First-principles data

Pr1 Te2 Tl1 (R3̄m), neutral tellurium monovacancy, Te-rich regime
functional: r2SCAN+rVV10
energy of formation: 3.92 eV

Ge1 H6 Ni1 O6 (R3̄), neutral oxygen monovacancy, O-rich regime
functional: r2SCAN+U
energy of formation: 3.97 eV

Au1 Ba1 Si1 (P2₁3), neutral barium monovacancy, Ba-rich regime
functional: r²SCAN
energy of formation: 2.89 eV

X2-Lu2SiO5 (C2/c), neutral O vacancy, O-rich
functional: r²SCAN
energy of formation: 6.17 eV